Simulation summary

At the r2SCAN meta-GGA level, BaAlSi5O2N7 in P1 shows an average net Bader charge per Ba atom of 1.61 e, an average net Bader charge per Al atom of 2.53 e, an average net Bader charge per Si atom of 3.22 e, an average net Bader charge per O atom of -1.71 e and an average net Bader charge per N atom of -2.40 e.
According to r2SCAN+rVV10, PbMgCdBr6 in P-31c has an average net Bader charge per Pb atom of 1.25 e, an average net Bader charge per Mg atom of 1.71 e, an average net Bader charge per Cd atom of 1.10 e and an average net Bader charge per Br atom of -0.68 e.